Computed values

Calculations on ordered TaAs0.5P0.5 (space group No. 44) (+1.6% (100) biaxial strain) with MACE-MPA-0 (machine-learned potential) yield a strain-induced change in total energy of 9.219 meV per atom and a half-trace of the in-plane stress tensor (compression negative) of 5.446 GPa.